First-principles data

- reaction Si3H8* → SiH3SiH2* + SiH3* on Ni-terminated δ-Ni2Si(100) (axes b < a < c) precovered with 13.4 Si per nm², 1.05 nm² cell: rev-vdW-DF2 (remark: the surface itself rearranges) Si···Si distance in the TS, breaking bond 2.63 angstrom, magnitude of the TS imaginary frequency with the slab atoms held fixed 88 cm-1, total net Bader charge of the adsorbed species in the TS geometry -0.08 e, zero-point energy contribution to the forward activation barrier -0.07 eV
- reaction Si2Cl6* → 2 SiCl3* on Mo/Si-terminated tetragonal MoSi2(110): rev-vdW-DF2 (remark: the barrier may be too low, as DFT didn't follow the whole path; it probably has a faster way to split) Si···Si distance in the TS, breaking bond 3.24 angstrom, magnitude of the TS imaginary frequency with the slab atoms held fixed 54 cm-1, total net Bader charge of the adsorbed species in the TS geometry -0.96 e, zero-point energy contribution to the forward activation barrier -0.02 eV
- reaction Si2H6* → 2 SiH3* on Co/Si-terminated CoSi(100) precovered with 1.9 (Cp) per nm², 1.56 nm² cell: rev-vdW-DF2 Si···Si distance in the TS, breaking bond 3.48 angstrom, magnitude of the TS imaginary frequency with the slab atoms held fixed 175 cm-1, total net Bader charge of the adsorbed species in the TS geometry 0.05 e, zero-point energy contribution to the forward activation barrier -0.02 eV